DFT results

At the r2SCAN+rVV10 level, octafluorocyclobutane adsorbed on Ru(0001), with a full layer of H in fcc hollows (non-dissociative adsorption, θ = 0.99 nm⁻²) shows a Q_Bader(adsorbate), net of -0.05 e and a work function change upon adsorption of -0.09 eV.
At the r²SCAN level, Ge migration by the vacancy mechanism in alpha-Ti (P63/mmc) (path: the lowest for long-range travel within one plane, on Ti's site, paired with a vacancy of Ti) (remark: a rival form or path lies close; the same calculation in PBEsol missed its lab check) shows a migration volume (positive if pressure raises the barrier) of 2.3 Å³, a dE_m/dε for in-plane biaxial strain, (001) plane (ε > 0 in tension) of -91 meV/%, a minimum strain derivative of the migration barrier over orientations, uniaxial stress along [100] (tensile strain positive) of -64 meV/% and a largest (most positive) strain coefficient of the migration energy among orientations, under uniaxial tension along [100] of 43 meV/%.
At the PBEsol level, the band of the Si-H stretch of SiH3 bonded to Ge (one mode per cell) at the reacting site before the step SiH3* → SiH* + H2(g) (at two bonded surface atoms (Ge-SiH3 and Ge-H)) on Ge(110) slab with H atoms on the remaining surface sites (computational cell 1.4 nm² in area) shows a harmonic vibrational wavenumber ν̃ of 2161 cm^-1.
According to r²SCAN, an O atom (bonded to 2 In, 1 Ga and 1 Zn; 2.71 Å from the defect) at an O vacancy holding two H (charge +2; as one H on metal and a hydroxyl; the missing O was bonded to 3 In and 1 Zn; nearest metals Zn at 1.9 Å, In at 2.1 Å, In at 2.2 Å, In at 2.4 Å and In at 3.6 Å) in a-In–Ga–Zn–O with cation ratio In:Ga:Zn = 4:1:1 (remark: such values missed their lab check; a learned potential made the glass) has a ¹⁷O quadrupolar coupling constant C_Q of -2.05 MHz and an electric field gradient asymmetry parameter of 0.10.
At the PBEsol + Boltzmann transport with a constant mean free path level, CsCl-type LuHg (Pm-3m, no. 221) (r2SCAN-relaxed structure) (remark: the same calculation in r2SCAN missed its lab check) shows an effective carrier density derived from the magnitude of the averaged Hall coefficient at 295 K of 5.81 ×10²² cm⁻³ and a Hall mobility μ_H at 295 K per nanometer of mean free path of 0.895 cm²/(V s).
According to scalar-relativistic r2SCAN, the isolated neutral V–Cu diatomic system (lowest-energy spin-unrestricted solution found) has an expectation value of the S² operator with the atoms 0.2 Å apart of 6.00, an expectation value of the S² operator with the atoms 0.25 Å apart of 6.01, an expectation value of the S² operator with the atoms 0.3 Å apart of 6.01, an expectation value of the S² operator with the atoms 0.35 Å apart of 2.01, an expectation value of the S² operator with the atoms 0.4 Å apart of 2.01 and an expectation value of the S² operator with the atoms 0.45 Å apart of 0.00.
At the LAK + Landauer transport level, the MoSi2(110)/TiN(111)/MoSi2(110) trilayer (C11b MoSi2, 7 atomic layers of Ti-terminated rock-salt TiN) (bottom layer first, near-coincidence cell with 3, 7 and 3 surface unit cells, strain no more than 0.8%, twist angles between neighbouring crystals' close-packed directions θ_1 = 19°, θ_2 = 19°) (remark: the same calculation in r2SCAN missed its lab check on sharp joins of pure metals; an idealized interface; sensitive to the cell, as the crystal has few channels) shows a specific resistance of 12.8 fΩ m², a mean electron reflection probability of 57.0 % and a Landauer G/A of 0.04450 ×10¹⁵ S/m².
At the RPBE on rescaled r2SCAN geometries level, an isolated 0.67 nm thick (110) slab of Rh (Fm-3m, no. 225) (5 atomic layers thick, [1-10] transport direction, T = 300 K) (remark: not checked against measurements; functionals differ widely on its moments) shows a ballistic conductance per unit width of 15.0 G₀/nm, a Sharvin conductance per unit area of 1.70 ×10¹⁵ S/m², an area-normalized ballistic conductance relative to bulk of 0.753, an electrical conductivity normalized to the bulk value for the same constant relaxation time of 0.571 and a percentage of ballistic conductance carried by majority-spin electrons of 50 %.
At the RPBE level, the Sc vacancy on Al-terminated L12 Al3Sc(210) (ideal cut, lowest-energy termination) (remark: the same calculation in r2SCAN missed its lab check on pure metals' adatoms; its lowest form is Al vacancy plus Sc vacancy plus Al adatom; a lower form of the defect may exist; this ideal face wouldn't be stable in equilibrium) shows a migration energy barrier in the [001] direction of 2.35 eV, a diffusion activation energy Q = E_f + E_m along [001], stoichiometric crystal at 300 °C of 2.92 eV and a diffusion barrier along [001] measured from the lowest-energy metastable state on the pathway of 1.66 eV.
According to PBEsol, CsCl-type PdAl (remark: not checked against measurements) has an electron-phonon mass enhancement parameter λ of 0.444, a transport EPC constant λ_tr of 0.533 and an Allen-Dynes logarithmic average phonon frequency of 13.4 meV.
At the ωB97M-V//ωB97X-D3(BJ) level, gaseous Ga(NEt2) (name: (diethylamido)gallium) shows a vertical IP of 7.73 eV.
At the optB88-vdW//rev-vdW-DF2 level, SiHBr(ads) → SiBr(ads) + H(ads) on Si-terminated tetragonal WSi2(112) (remark: not checked against measurements; the surface itself rearranges) shows an energy of reaction with all species adsorbed separately of -0.17 eV.
According to B2GP-PLYP-D3(BJ)//ωB97X-D3(BJ), the gas-phase dissociation TaCl4(StBu) → TaCl3(StBu) + Cl (remark: not checked against measurements) has an energy required to break the bond at T = 0 K of 3.60 eV.
According to scalar-relativistic LDA, the isolated neutral Pd–Cs diatomic system (lowest-energy state found, zero impact parameter, as a function of c.m. collision energy) (remark: not checked against measurements) has a closest-approach distance at 1 eV of 1.915 Å, a closest-approach distance at 3 eV of 1.836 Å, a closest-approach distance at 10 eV of 1.674 Å, a closest-approach distance at 30 eV of 1.470 Å, a closest-approach distance at 100 eV of 1.215 Å and a closest-approach distance at 300 eV of 0.980 Å.
At the r2SCAN+rVV10 level, a full inhibitor layer of (dimethylamino)trimethylsilane (bound by SiMe3(NMe2) + H* → SiC3H9* + C2H7N) on a-SiO2 slab with 4.1 surface OH per nm² (1.45 nm² supercell, coverage of 2.8 molecules/nm²) (remark: one patch of a glass that a learned potential made; the slab has a lower form) shows a largest gap diameter with the least tightly bound molecule missing of 5.1 Å, a θ_vdW of 0.79, a diameter of the largest pinhole in the layer of 3.2 Å and a mean thickness of the molecular layer, from the surface to each molecule's top atom of 3.1 Å.
At the r²SCAN level, an O atom (bonded to 2 In and 2 Ga; 2.85 Å from the defect) at interstitial H (charge -1; as H on metal; nearest metals Zn at 1.6 Å, Zn at 2.0 Å, Ga at 2.5 Å, In at 3.2 Å and In at 3.2 Å) in a-In–Ga–Zn–O with cation ratio In:Ga:Zn = 4:2:3 (remark: not checked against measurements; a learned potential made the glass; usually not the lowest form at this charge; without the cell's charged background, about 0.2 eV higher per unit of positive charge; with the core hole its sign may differ) shows an initial-state O 1s binding energy relative to the average for oxygen in the defect-free film of 0.37 eV and a change in the atom's initial-state O 1s binding energy on introducing the defect of 0.00 eV.